Simulation summary

copper substituted for silicon at the Σ11 (113)[1-10] symmetrical tilt grain boundary in fluorite-structured NiSi2, site of lowest segregation energy, one solute atom per 0.72 nm² / r2SCAN / distance between the copper solute and its closest nickel neighbor 2.42 Å / distance between the copper solute and its closest silicon neighbor 2.42 Å / Bader charge of the Cu solute 0.05 e / Voronoi cell volume of the Cu solute 14.0 Å³
Cu-for-Ni substitution at the Σ5 (310)[001] symmetric tilt grain boundary in NiAl of CsCl type, site of lowest segregation energy, one solute atom per 0.78 nm² / r2SCAN / distance between the copper solute and its closest nickel neighbor 2.35 Å / distance between the copper solute and its closest aluminum neighbor 2.48 Å / Voronoi cell volume of the Cu solute 13.1 Å³